{"compound": "Hf₄Ta₂Zn₃C₃", "space_group": "C2/c", "method": "r2SCAN", "worst-axis ρ0λ [×10⁻¹⁶ Ω m²]": 40.4}
{"compound": "La₃Rh₄Ga₂", "space_group": "C2/m", "method": "r2SCAN", "worst-axis ρ0λ [×10⁻¹⁶ Ω m²]": 29.7}